First-principles data

[SevenNet-l3i5 (machine-learned potential)] NiPdSi2 (Pmc2_1, no. 26), (010)-oriented surface, 5.8 Å thick film: surface energy σ = 1.8 J m⁻²
[GGA-PBE] LaS3Sc2 (Immm, no. 71): calculated electronic band gap = 0.0 eV
[GGA-PBEsol] Ge2SSb2SeTe3 (Cm, no. 8): average volume per atom = 28 Å3/atom
[GGA-PBEsol] YTi3O6 (R3) (remark: doubtful: it includes the strain energy of another functional's geometry): formation energy from the elements = -3.1 eV atom⁻¹
[GGA-PBE] CoFe3 (Cmmm, no. 65), (010)-oriented surface, 4.0 Å thick film: surface energy σ = 2.3 J m⁻²
[LDA (VWN)] NbSSe (R3m, no. 160), nanosheet, 4 ML: mean density of states in a window of roughly ±0.2 eV centred on EF = 0.893 states/eV per atom
[GGA-PBE] LiO2Ti (I4_1/amd, no. 141), (100)-oriented surface, 8.1 Å thick film: mean density of states in a window of roughly ±0.2 eV centred on EF = 0.272 states/eV per atom
[r²SCAN+D3(BJ)] O6SeTe (C2, no. 5), nanosheet, 2 ML: ⟨dNN⟩ = 1.833 Å, geometric thickness (center to center of the outermost atoms) = 6.862 Å, mean interlayer distance = 4.756 Å